Calculated properties

With HSE06, we obtain for AlGaAu2Ca in I-4m2, No. 119 (remark: doubtful: it includes the strain energy of another functional's geometry) a formation energy of -0.58 eV/atom. Calculations on Cr2WMo3Nb2N4 in I4mm, No. 107 with SevenNet-l3i5 (machine-learned potential) yield a formation energy of -0.52 eV/atom. With mBEEF, we obtain for MgBaS2 in Pmmn, No. 59 (remark: doubtful: it includes the strain energy of another functional's geometry) a formation energy of -2.00 eV/atom. Calculations on Sn6AsTe3S2 in C2/m with r2SCAN yield a formation energy of -0.24 eV/atom. Calculations on Zn2HgSSe2 in Cm, No. 8 with PBEsol yield a formation energy of -0.54 eV/atom. With PET-OMat-S (machine-learned potential), we obtain for Co3WTi2Ge3 in Amm2, No. 38 a formation energy of -0.40 eV/atom. Calculations on Zr3HfP3O in Immm, No. 71 with MACE-MPA-0 (machine-learned potential) yield a formation energy of -1.55 eV/atom. With PET-OMat-S (machine-learned potential), we obtain for Co3RuLa2 in P6_3/mmc, No. 194 a formation energy of -0.04 eV/atom. Calculations on Pb2BaBr3I3 in P-6, No. 174 with PET-OMat-S+D3(BJ) (machine-learned potential) yield a formation energy of -1.48 eV/atom. Calculations on RhSbSe4 in C2/m, No. 12 with PET-MAD-S 1.6+D3(BJ) (machine-learned potential) yield a formation energy of -0.38 eV/atom. With HSE06, we obtain for Pd3Cu7 in C2/m (remark: doubtful: it includes the strain energy of another functional's geometry) a formation energy of -0.17 eV/atom. Calculations on Fe3Ti2Sc in P4/mmm, No. 123 with optPBE-vdW (remark: doubtful: it includes the strain energy of another functional's geometry) yield a formation energy of -0.36 eV/atom. With r²SCAN+D3(BJ), we obtain for TiMoReS6 in Cm a formation energy of -1.09 eV/atom. With HSE06, we obtain for SnAu8 in I4/mmm, No. 139 (remark: doubtful: it includes the strain energy of another functional's geometry) a formation energy of -0.01 eV/atom. With r²SCAN-L, we obtain for Fe4CoNi11 in P4/mmm (remark: doubtful: it includes the strain energy of another functional's geometry) a formation energy of -0.08 eV/atom. Calculations on Ga5AlAg2Ca2 in Amm2, No. 38 with PET-MAD-S 1.6 (machine-learned potential) yield a formation energy of -0.35 eV/atom.